orthorhombic RbKS3 (space group Cmc21, no. 36), ε_[001] = +1.5%, uniaxial / DFT-LDA / mean atomic volume: 25.9 Å³ per atom
trigonal ordered In0.5Ga0.5S (space group P-3m1, no. 164) / PET-OMAD-S+D3(BJ) (machine-learned potential) / B0: 39 GPa